Crystal & System & Theory & E$_{surf}$ [J/m^2] \\
\hline
(001) ThCr2Si2-type Co$_{2}$LaSi$_{2}$ surface & outermost layer a half layer of La, subsurface Si & r²SCAN & 1.53 \\